Calculated properties

* BeNi₃Ti₂ in P6₃/mmc, #194: DFT-r2SCAN magnetic moment 0.27 μB/atom
* AlCo₃ in Fm3̄m, #225: DFT-r2SCAN largest atomic moment 2.10 μB, magnetisation 1.26 T, size of the spin polarisation at Fermi level 58 %, lead of parallel spins over the best other order 95 meV per magnetic atom
* Ti₉C₂N₄ in P3̄c1, #165: DFT-r2SCAN bulk modulus 230 GPa
* Rh₆La₂B in Fm3̄m, #225: DFT-r2SCAN volume 16.2 Å³/atom
* GaMnF₅(1 0 2̄) in C2/c, #15: r2SCAN+U surface energy 0.48 J/m2
* CdLiNaO₂ in P3m1, #156: DFT-r2SCAN density 4.69 g/cm³, energy above competing phases 54 meV/atom, cohesive energy 3.35 eV/atom
* BeZnTe₂ in P4̄m2, #115: DFT-r2SCAN shear modulus 32 GPa, Young's modulus 81 GPa
* ZnK₂Te₂ in Ibam, #72: r2SCAN+rVV10 formation energy -1.03 eV/atom
* Mo₂AlCuO₈ in C2/c, #15: DFT-r2SCAN formation energy -2.16 eV/atom
* AgLi₃Cl₄ in Pmn2₁, #31: DFT-r2SCAN density 2.57 g/cm³, energy above competing phases 12 meV/atom, cohesive energy 3.30 eV/atom
* CdIn4Sb4S in R3m: r2SCAN+rVV10 shear modulus 21 GPa, Young's modulus 55 GPa
* Ruddlesden-Popper Mo₂Sr₃O₇(1 0 1): DFT-r2SCAN surface energy 1.22 J/m2
* Pt₂SrB in P6₂22, #180: DFT-r2SCAN magnetic moment 0.00 μB/atom
* Al2VO5 in C2/c: r2SCAN+U+rVV10 formation energy -3.02 eV/atom
* Mo₃Ti₃B₄(1 0 0) in Amm2, #38: DFT-r2SCAN surface energy 3.50 J/m2
* Mn2FeAl3 in P4/mmm: DFT-PBEsol formation energy -0.24 eV/atom